## CaAuGa, (100) film, about 8 Å thick (on the ordered crystal's own axes), with Y for the outermost Ca
OFR2 results
calculated VBM–CBM gap: 0.00 eV

## tetragonal Mg7ScRh2Ag6 (I4mm)
r²SCAN+rVV10 results
calculated VBM–CBM gap: 0.00 eV